Calculated properties

Crystal & Space group & System & Functional & Remark & Result & observed \\
\hline
molybdenum rhenium sulfide MoReS6 & #83 & - & SevenNet-l3i5 (machine-learned potential) & without LO-TO splitting & highest-frequency Γ mode without LO–TO splitting 385 cm^-1 & - \\
willemite-II Si3N4 & - & - & GGA-PBEsol & - & mass density 3.470 g/cm³; mean nearest-neighbour (NN) spacing 1.746 angstrom; a 6.451 angstrom; minimum Si–neighbor distance d_min 1.746 angstrom & Si3N4 (β, P63/m): density = 3.194 g/cm³ (theoretical density from lattice constants) \\
Al2WHfN4 & P3m1 & on the lattice of Cr2WHfN4 & r²SCAN & - & DOS within ~0.4 eV of EF 0.210 states/eV per atom & - \\
barium lanthanum nickel oxide Ba3LaNiO6 & #167 & - & PBE+U & - & maximum atom-resolved spin moment 1.600 Bohr magnetons & - \\
silver scandium bismuth oxide AgScBi2O7 & #119 & under 2.5 GPa pressure & GGA-PBEsol & - & V/N 14.7 A^3/atom & - \\
CuPt-ordered CuGaS2 & - & - & r²SCAN & - & energy relative to the I-42d phase 176.3 meV/atom & - \\
Si5C3Ge2 & #160 & +3% (0001) biaxial strain & GFN1-xTB (tight binding) & - & DOS within ~0.2 eV of EF 0.052 states/eV per atom; energy relative to the unstrained structure 17.99 meV/atom; mean in-plane stress σ∥ (positive = tensile) 6.271 GPa & - \\
PdNi3Ge2Si2 & #6 & - & PET-OMat-S (machine-learned potential) & - & heat of formation -0.37 eV per atom & - \\